DFT (PBEsol) run on Lu4NO3 (#221), fixed Sc4NO3 cell finished: mean density of states in a window of roughly ±0.2 eV centred on E_F = 0.231 states/eV per atom, Hill-averaged shear modulus G_H = 166.1 GPa, Young's modulus (Voigt–Reuss–Hill average) = 428.7 GPa, C11 = 786.1 GPa, C12 = 119.0 GPa, C44 = 99.89 GPa
DFT (r2SCAN) run on Hf3NbC3N (#38) finished: mean density of states in a window of roughly ±0.2 eV centred on E_F = 0.257 states/eV per atom
LDA (VWN) run on Pd2AuCoSn4 (#164) finished: mean density of states in a window of roughly ±0.2 eV centred on E_F = 0.591 states/eV per atom
HISS run on UPd2Ga3 (P6/mmm) (remark: not the ground state) finished: mean density of states in a window of roughly ±0.2 eV centred on E_F = 0.272 states/eV per atom, spin polarization ratio near the Fermi energy = -9.50 %, largest atomic spin magnetic moment = 2.624 μ_B; vs experimental value: UPd2Ga3 (BaB2Pt3 type, P63/mmc): ordered moment = 0.5 μB (for U, neutron diffraction)
HSEsol run on PdIn (#12) finished: mean density of states in a window of roughly ±0.2 eV centred on E_F = 0.293 states/eV per atom, ΔE relative to the CsCl-type structure = 28.62 meV/atom
DFT (LDA) run on NbW2S3Te2Se (#8) finished: mean density of states in a window of roughly ±0.2 eV centred on E_F = 0.365 states/eV per atom
SG4 run on AlP (#194) finished: mean density of states in a window of roughly ±0.2 eV centred on E_F = 0.175 states/eV per atom, Fermi-surface average of v_F = 4.414 10⁵ m/s
hybrid DFT (HSE06) run on Ta2GaC (#194), at 15 gigapascals finished: mean density of states in a window of roughly ±0.2 eV centred on E_F = 0.276 states/eV per atom